{"compound": "gaseous NbF4(NCO)⁻", "system": "doublet, anion of: tetrafluoro(isocyanato)niobium", "method": "ωB97X-D3(BJ)", "center-to-ligand d_min(Nb–F) [Å]": 1.884, "maximum Nb–F distance (central atom to ligand) [Å]": 1.964, "d(Nb–N) [Å]": 2.126, "smallest F–Nb–F valence angle [deg]": 89, "max. bond angle F-Nb-F [deg]": 127, "θ_min(F–Nb–N) [deg]": 88}
{"compound": "(100) TB in monoclinic HfO2", "method": "r2SCAN", "remark": "from thin grains and few k-points, so it can be tenths of an eV off", "topmost occupied level with respect to the bulk VBM [eV]": 0.01, "lowest unoccupied level relative to the bulk conduction band minimum [eV]": 0.00}
{"compound": "clean AlN(10-10) slab", "system": "Si atom (bonded to 4 F) of intact adsorbed SiF4, adsorption density 1.08 nm⁻²", "method": "HSE06 ΔSCF on r²SCAN+rVV10 geometries", "remark": "its lab check passed, but had no case like this; at best metastable, as a reacted form is lower; less sure, as electrons probably drifted into a level that the hole pulls down", "Si 2p3/2 XPS peak position on a binding-energy scale zeroed at the adsorbate-free surface's vacuum level and calibrated with one measured line [eV]": 111.86}
{"compound": "interstitial O2 in amorphous InGaZnO_x (In:Ga:Zn = 1:1:2)", "system": "site bordering a void, geometry at charge 0: spin-triplet O2, both O atoms without metal bonds", "method": "HSE06 (relaxed in HSE06)", "remark": "a learned potential made the glass; not checked against measurements, and a related check on crystals missed; one site in one model", "effective correlation energy U [eV]": -0.11}
{"compound": "amorphous Ga-Zn oxide (Ga:Zn = 1:2)", "system": "O atom (bonded to 4 Zn; 3.35 Å from the defect) at an O vacancy holding one H (charge +1; as H on metal; the missing O was bonded to 4 Zn; nearest metals Zn at 1.8 Å, Zn at 2.0 Å, Zn at 2.5 Å, Zn at 3.0 Å and Ga at 3.0 Å)", "method": "HSE06 on r²SCAN geometries", "remark": "such values missed their lab check; a learned potential made the glass; the sign means little, as η is near 1", "NQCC C_Q for ¹⁷O [MHz]": 1.98}
{"compound": "half-monolayer (2×1) phase of O in triply coordinated sites on Mo(110)", "system": "Cl atom (in Cl2Ti; bonded to Ti, and to Mo of the surface) of reacted TiCl4 (split into Cl2Ti (on Mo and O) and 2 × Cl (on Mo)), adsorption density 0.89 nm⁻²", "method": "PBEsol ΔSCF on r²SCAN+rVV10 geometries", "remark": "its lab check passed, but had no case like this; other products may be lower", "Cl 2p3/2 core-level binding energy (CLBE, Fermi-level reference, aligned to one measured peak) [eV]": 199.04}
{"compound": "a-SiO2 with a surface OH coverage of 4.1 per nm²", "system": "reaction O-[C4H12NSi]* + TiCl4 → O-TiCl3* + [C4H12NSi]Cl at a full inhibitor layer of bis(dimethylamino)dimethylsilane (bound by SiMe2(NMe2)2 + H* → SiC4H12N* + C2H7N; 2.1 per nm²), 1.45 nm² periodic slab, gas held at 10 Pa", "method": "transition-state theory on HSE06-D3(BJ)//r²SCAN+rVV10", "remark": "not checked against measurements; one patch of a glass that a learned potential made; the slab has a lower form; with estimated vibrations", "lg(r_net / s⁻¹) per site, competing pathways excluded, T = 150 °C": -13.2, "lg(r_net / s⁻¹) per site, competing pathways excluded, T = 250 °C": -10.8, "lg(r_net / s⁻¹) per site, competing pathways excluded, T = 350 °C": -9.1}
{"compound": "the aqueous cleavage of the Si-Ge bond of SiH(GeH3)(SiH3)-GeH3 (a cluster model of SiGe) by HF", "system": "3 further explicit waters, etchant at 1 mol/L, associative path", "method": "PBE0-D3(BJ)/SMD//B3LYP-D4", "remark": "this method missed its lab check; the change with temperature is unreliable; ωB97M-V's barriers for Ge and SiGe are far above those from measured etch rates", "common logarithm of the transition-state theory (TST) rate per bond per second in 1 molar etchant at 80 °C": -5.1}
{"compound": "dissociation of an isolated GeH3I molecule into GeH3 and I⁻ upon capture of a free electron", "method": "ωB97M-V//ωB97X-D3(BJ)", "remark": "not checked against measurements", "thermodynamic threshold energy at 0 K [eV]": -0.18}
{"compound": "wurtzite-structure AlN containing 4.17 at.% indium and 4.17 at.% yttrium relative to total cations", "system": "σ = 0, single SQS configuration, Al44In2Y2N48", "method": "HSE06", "remark": "not checked against measurements", "a lattice parameter [Å]": 3.153, "lattice constant c [Å]": 5.024}
{"compound": "the gas-phase dissociative ionization e⁻ + WOCl4(C2H4) → WOCl3(C2H4) + Cl⁺ + 2 e⁻", "method": "ωB97M-V//ωB97X-D3(BJ)", "remark": "not checked against measurements", "thermodynamic threshold energy at 0 K [eV]": 15.53}
{"compound": "amorphous indium zinc oxide (In:Zn = 2:1 in atomic ratio) with interstitial fluorine", "system": "site where it relaxes to a fluoride ion in charge state -1, F coordinated to two In atoms at 2.15 and 2.29 Å, EF at the CBM, relative to ½F2", "method": "HISS", "remark": "a learned potential made the glass; not checked against measurements; one site in one model", "charged-state formation energy (q = -1) [eV]": -3.93}
{"compound": "clean (110) facet of W", "system": "reaction Mo(NtBu)2(NMe2)2 → Mo(NtBu)(NMe2)2* + NtBu* (Mo(NtBu)2(NMe2)2 = bis(tert-butylimido)bis(dimethylamido)molybdenum) at a full inhibitor layer of 3-hexyne (bound by hexyne → C6H9* + ½ H2; 3.4 per nm²), 1.48 nm² periodic slab, gas held at 10 Pa", "method": "transition-state theory on r²SCAN+rVV10", "remark": "not checked against measurements; from a constrained structure, not a true saddle; its electronic state is in doubt; with estimated vibrations", "base-10 logarithm of the Arrhenius A factor for reaction from the adsorbed precursor state in s⁻¹ at 250 °C": 9.2, "log10 k_fwd (k_fwd in s⁻¹, adsorbed reactant) at 250 °C": -64.2}
{"compound": "aluminium arsenide (AlAs)", "space_group": "F-43m", "system": "Shockley partial with its Burgers vector at 90° to the dislocation line, Burgers vector 1/6⟨112⟩, line along ⟨110⟩, glide plane (111), core structure: glide set, with the single-period reconstruction, dipole array with cores 20 Å apart", "method": "r2SCAN", "remark": "not checked against measurements; the cell has little or no gap, so it may not be converged", "smallest Al-As bond distance at the As core of the dislocation [Å]": 2.40, "max. Al-As bond length, As core [Å]": 2.54, "homonuclear As-As bond length, As core [Å]": 2.75}
{"compound": "gaseous HfMe", "system": "name: methylhafnium", "method": "ωB97M-V//ωB97X-D3(BJ)", "remark": "more diffuse functions might bind the anion more; the ion is at best metastable", "ΔE_relax (anion, neutral geometry → anion geometry) [eV]": -0.02}
{"compound": "dissociative ionization of gas-phase TeHF by electron impact to give TeF⁺ + H + 2e⁻", "method": "B2GP-PLYP-D3(BJ)//ωB97X-D3(BJ)", "remark": "not checked against measurements", "thermodynamic threshold energy at 0 K [eV]": 11.63}